Simulation summary

Formula, Space group, System, Method, Result
WBO4, I41/a, -, r2SCAN+U, heat of formation -2.13 eV/atom
Mg2HgZnTe4, I-4, -, r2SCAN+rVV10, magnetic moment per atom 0.00 μ_B/atom
RhPt, R-3m, (0001) surface, DFT-r2SCAN, surface energy γ 1.98 J/m²
MoCu3Ga3, R-3m, -, DFT-r2SCAN, ρ_calc 7.74 g/cm3; ΔE vs. competing phases 143 meV per atom; cohesive energy 3.70 eV/atom; DOS at EF 0.40 per eV per atom
Ge2Sb2Te3, R-3m, -, rev-vdW-DF2, ρ_calc 6.43 g/cm3; ΔE vs. competing phases 60 meV per atom; DOS at EF 0.67 per eV per atom
CsSiI3, R3m, -, r2SCAN+rVV10, lowest optical phonon frequency 34 cm^-1; ω_max(Γ) with LO–TO splitting 253 cm^-1; frequency ω for in-phase motion of cesium and its periodic copies 37 cm^-1
Ag2GaAlTe4, I-42m, (102) surface, DFT-r2SCAN, surface energy γ 0.27 J/m²
BeGeN2, P-4m2, -, DFT-r2SCAN, volume per atom 9.2 A^3/atom